DFT results

rev-vdW-DF2 gives the band of the Ga-O stretch of O bonded to Ga and Ti (mixed with the Ti-O stretch of OH bonded to Ga and Ti; Ti-Cl stretch of Cl bonded to Ti; one mode per cell) at the reacting site after the step O-H* + TiCl4 → O-TiCl3* + HCl on amorphous InGaZnO4 with 6.9 OH per nm² (1.2 nm² cell) (remark: such values missed their lab check in r2SCAN+rVV10; one small patch, and a learned potential made the glass; the product may have lower forms) a band position (harmonic approximation) of 447 cm^-1.
RPBE predicts that a substitutional P impurity at the Se site next to a substitutional Mo impurity at the W site in 2H-WSe₂ [P6₃/mmc] (2H polytype, at the measured lattice, charge -1, Cs symmetry, local vibrational mode: the 2nd highest of 4) has a harmonic wavenumber ν̃ of 334 cm^-1.
r²SCAN+rVV10 gives the band of the bend of OH bonded to two Ir (mixed with the bend of CH bonded to two C and Ru; the higher in wavenumber of 2 such; one mode per cell) at the reacting site after the step RuCp2 → C10H9Ru* + H* (RuCp2 dissociates at a C-H bond of a ring) on Ir(111) + 1/4 ML O (fcc hollows, 2×2) (1.0 nm² per periodic cell) (remark: such values missed their lab check in r2SCAN+rVV10; the product may have lower forms) a band position (harmonic approximation) of 869 cm^-1.
rev-vdW-DF2 predicts that the band of the Hf-O stretch of OH bonded to Hf and In (one mode per cell) at the reacting site after the step Hf-O-H* + InMe3 → Hf-O-InMe2* + CH4 (earlier: HfCl4 binds at O-H and loses Cl as HCl, then H2O replaces the grafted group's Cl with OH, releasing HCl (three times)) on hydroxylated α-cristobalite SiO₂(101) (single silanols, 4.9 OH/nm²) (1.6 nm² per periodic cell) (remark: such values missed their lab check in r2SCAN+rVV10; the product may have lower forms) has a band position (harmonic approximation) of 542 cm^-1.
r²SCAN+rVV10 predicts that a loss peak (mostly the rock of CH3 bonded to N) in the infrared difference spectrum (after less before, reacting groups only, field normal to the surface, 20 cm-1 line width) of the step NMe2* → MeN=CH2* + H* (earlier: NMe2 is adsorbed alone) on clean Mo(110) (1.1 nm² per periodic cell) (remark: such values missed their lab check in r2SCAN+rVV10; the product may have lower forms) has a band position (harmonic approximation) of 1195 cm^-1.
r²SCAN+rVV10 predicts that the band of the symmetric Ge-F stretch of F bonded to two Ge (6 modes per cell) on fluorinated rutile GeO2(110), with 5.6 terminal F and 5.6 bridging F per nm² (1.1 nm² per periodic cell) (remark: such values missed their lab check in r2SCAN+rVV10) has a harmonic vibrational frequency (intensity-weighted average) of 541 cm^-1.
r²SCAN+rVV10 predicts that the band of the antisymmetric C-H stretch of CH3 bonded to N (4 modes per cell) at the reacting site after the step SiMe3(NMe2) → SiMe3* + NMe2* on clean Au(111) (1.2 nm² per periodic cell) (remark: such values missed their lab check in r2SCAN+rVV10; the real surface's full reconstruction is left out; the product may have lower forms) has a harmonic vibrational frequency (intensity-weighted average) of 3004 cm^-1, an anharmonic vibrational frequency in the Morse approximation of 2857 cm^-1 and a harmonic frequency of the deuterated isotopologue (D replacing H) of 2226 cm^-1.
r²SCAN+rVV10 predicts that the band of the umbrella of CH3 bonded to Si (3 modes per cell) at the reacting site after the step O-H* + SiMe3(NMe2) → O-SiMe3* + HNMe2 on GaAs(110), with one OH on each top Ga and one H on each top As (1.4 nm² cell) (remark: the product may have lower forms) has a harmonic vibrational frequency (intensity-weighted average) of 1255 cm^-1 and a harmonic frequency of the deuterated isotopologue (D replacing H) of 1001 cm^-1.